Simulation summary

According to r2SCAN, Cs<sub>2</sub>MnWN<sub>4</sub> [No. 8] has a shear modulus of 33 GPa and a Young's modulus of 88 GPa.